r2SCAN run on Mg6PtGa2 (P31m), Pb substituting for Mg (13-fold site), 1 in 36 finished: DOS near EF (about ±0.4 eV) = 0.340 states/eV per atom
AM05 run on V3Ga2N (#213), P-on-N substitution (P_N), 1 of 4 replaced finished: DOS near EF (about ±0.4 eV) = 0.681 states/eV per atom
PBEsol run on Ba3Pd2Ag7 (C2/m), neutral Ag interstitial, 36-atom cell finished: DOS near EF (about ±0.4 eV) = 0.460 states/eV per atom
LDA run on Ta3Sn (Pm-3n), Y substituting for Ta, 1 in 24 finished: DOS near EF (about ±0.4 eV) = 1.001 states/eV per atom
r2SCAN run on Ba5Au2Ga (Fmmm), Cu substituting for Au, 1 in 8 finished: DOS near EF (about ±0.4 eV) = 0.972 states/eV per atom
r2SCAN+SOC run on ScRh6Ga5 (C2/m), Ge substituting for Ga (site 3 of 3), 1 in 15 finished: DOS near EF (about ±0.4 eV) = 0.406 states/eV per atom
PBEsol run on FeCo6Ge (P-6m2), Ga substituting for Co (site 1 of 2), 1 in 18 finished: DOS near EF (about ±0.4 eV) = 1.206 states/eV per atom, spin polarisation in the vicinity of the Fermi level = -38.94 %, M_tot per cell = 28.11 Bohr magnetons, maximum local spin moment = 2.445 Bohr magnetons
r2SCAN run on MgSc2Ge2 (P4/mbm), neutral Mg vacancy, 30-atom cell finished: DOS near EF (about ±0.4 eV) = 0.406 states/eV per atom
HISS run on Ti6CuGa2 (#189), Hf-on-Ti substitution (Hf_Ti) (12-fold site), 1 of 18 replaced finished: DOS near EF (about ±0.4 eV) = 0.676 states/eV per atom
HSE06 run on SrLaRu2Ge2 (#99) finished: DOS near EF (about ±0.4 eV) = 0.517 states/eV per atom
r2SCAN run on Sc3SnO (#221), H-on-O substitution (H_O), 1 of 8 replaced finished: DOS near EF (about ±0.4 eV) = 0.851 states/eV per atom
r2SCAN+SOC run on Ba5Ge2Bi (Fmmm) finished: DOS near EF (about ±0.4 eV) = 0.433 states/eV per atom
r2SCAN run on In7Al (#225) (remark: doubtful) finished: DOS near EF (about ±0.4 eV) = 0.548 states/eV per atom
PBEsol run on Sc3GeN2 (#194), As-on-N substitution (As_N), 1 of 12 replaced finished: DOS near EF (about ±0.4 eV) = 0.215 states/eV per atom
HSE06 run on YGa3 (R-3m), Ge substituting for Ga (12-fold site), 1 in 36 finished: DOS near EF (about ±0.4 eV) = 0.259 states/eV per atom
r2SCAN run on Sr2Rh4AgSn3 (#115) finished: DOS near EF (about ±0.4 eV) = 0.429 states/eV per atom